Simulation summary

Calculations on an O atom (of a hydroxyl; neighbours In at 2.16 Å (which has 6 O), In at 2.23 Å (5 O), In at 2.51 Å (6 O); H at 0.988 Å; 0.99 Å from the defect) at interstitial H (charge +1; as a hydroxyl; nearest metals Ga at 2.6 Å, In at 2.6 Å, In at 2.8 Å, In at 3.0 Å and In at 3.3 Å) in amorphous In-Ga-Zn oxide (In:Ga:Zn = 4:1:1) with r2SCAN ΔSCF (remark: a learned potential made the glass; the structure isn't a minimum in HSE06; includes a lasting rearrangement of the glass; without the cell's charged background, about 0.2 eV higher per unit of positive charge) yield a core-level O 1s binding-energy shift (relative to its element's mean in the defect-free film) of 1.31 eV.